Calculated properties

- GaAuSe$_2$O$_8$ (space group #12): DFT (PBEsol) (remark: doubtful) hole conductivity effective mass (directional harmonic mean) 4.074 m_0
- Hg4SSe2Te (space group Pmm2), on the lattice of Cd4SSe2Te: r2SCAN meta-GGA average nearest-neighbour interatomic distance 2.649 Å, ⟨d⟩ from the Hg site to its 4 NNs 2.676 Å
- ScLiK$_2$I$_2$Br$_4$ (space group #87), +0.75% (110) biaxial strain: DFT (PBEsol) (remark: without LO-TO splitting) top zone-centre optical mode 264 cm-1
- CaGe4O9 (space group C2), +1% biaxial strain in the (010) plane, other dimensions held: PBE0-1/3 calculated lowest direct band-gap energy E$_{dir}$ 6.627 eV
- HfZrMo2N4 (space group P2/m): r2SCAN meta-GGA average volume per atom 11.0 A^3/atom
- Fe2Al3 (space group P-3m1): DFT (PBEsol) (remark: not the ground state; without LO-TO splitting) top zone-centre optical mode 403 cm-1
- ordered PbBeS$_{0.5}$Se$_{1.5}$ (space group #156): B3LYP calculated lowest direct band-gap energy E$_{dir}$ 1.708 eV
- ordered Rb$_{0.5}$Na$_{0.5}$Mg$_{0.25}$Zn$_{0.75}$As (space group #42): DFT (PBEsol) formation enthalpy -0.45 eV/atom